CeSn3 intermetallic (space group Pm-3m) / LAK / cell length a: 4.833 Å [expt.: a = 4.721 Å (powder, graphical extrapolation to 293 K, X-ray diffraction)]
MAX-phase AlTi2N / PBEsol, Reuss's bound at 300 K, on the crystal relaxed again in that / bulk elastic modulus: 159 GPa [expt.: bulk modulus 169 GPa (MAX phase)]
rock salt barium monoselenide / GGA-PBE / formation energy per atom: -2.08 eV per atom [expt.: formation enthalpy -89 kcal/mol (298.15 K)]
half-Heusler titanium cobalt antimonide (space group F-43m) / revPBE / spin moment per Ti atom: 0.00 μB / spin moment per Co atom: 0.00 μB
zinc blende silver monoiodide / r2SCAN meta-GGA / clamped-ion dielectric permittivity ε(∞): 4.63 [expt.: electronic permittivity 4.9 (zincblende)]
DyFeO3 (space group Pnma), on the r2SCAN+D3 structure / HSE06 hybrid DFT (remark: on the structure from r²SCAN+D3, of the electrons alone, at long wavelengths) / n: 2.23 / linear birefringence: 0.0510 [expt.: size of the birefringence 0.034 (orthorhombic perovskite, at 633 nm)]
Mn3O4 (space group I41/amd) / LAK / cell length a: 5.814 Å / c-axis length: 9.530 Å [expt.: a = 5.76, c = 9.44 Å (hausmannite)]
MoCeO4Cl (space group Pc) / r2SCAN+U / magnetic moment: 0.14 Bohr magnetons per atom
alpha-potassium lutetium double tungstate / r2SCAN+D3 / formation energy per atom: -2.78 eV per atom
OsGe2 (osmium digermanide) (space group C2/m) / revPBE / calculated band gap E_g: 0.00 eV
spinel cobalt(II) chromite / BLYP / clamped-ion dielectric permittivity ε(∞): 10.7
tarapacaite (dipotassium chromate) / r2SCANh (remark: of the electrons alone, at long wavelengths) / n: 1.62 / linear birefringence: 0.0183 [expt.: refractive index 1.74 (orthorhombic, at 589 nm, 298 K, anisotropic crystal)]
Mg3Al2Si3O12 (space group Ia-3d) / revPBE+D3 / formation energy per atom: -2.85 eV per atom [expt.: formation enthalpy -6285 kJ/mol (pyrope, 298.15 K)]
SrO2 (strontium dioxide) (space group I4/mmm) / revPBE+D3 / calculated direct gap E_g^dir: 3.20 eV
Bi2CdS4 (bismuth cadmium sulfide) (space group C2/m), on the r2SCAN+rVV10 structure / HSE06 hybrid DFT / calculated direct gap E_g^dir: 2.14 eV
powellite (calcium molybdenum oxide) / RPBE / total (electronic + ionic) dielectric constant: 14.2 [expt.: static permittivity 10.79]